| Compound | Space group | Method | Result |
|---|---|---|---|
| CaAl2Br8 | C2/m | r2SCAN+rVV10 | E_f -1.54 eV atom⁻¹ |
| Sn₄AuAs₂ | P1̄ | r2SCAN+rVV10 | E_f 0.00 eV atom⁻¹ |
| ZnNiCoGe | F4̄3m | r²SCAN | mean Bader effective charge QB of Co -0.05 e; mean Bader effective charge QB of Ni -0.24 e; mean Bader effective charge QB of Zn 0.35 e; mean Bader effective charge QB of Ge -0.06 e |
| RbO₈F₆ | P1̄ | HSE | computed E_gap 3.60 eV |
| IrLa₂Ba | R3̄m | r²SCAN | magnitude of the La quadrupole coupling constant 18.9 MHz; highest La NQR frequency 4.05 MHz |
| Al₃Au₂RhZr₃ | P6̄2m | r²SCAN | electronic density of states at the Fermi level N(EF) 0.44 per eV per atom |
| GeTeSe | P2₁/m | r2SCAN+rVV10 | electronic density of states at the Fermi level N(EF) 0.028 per eV per atom |
| RbCrGeS3 | P21/m | HSE | computed E_gap 1.36 eV |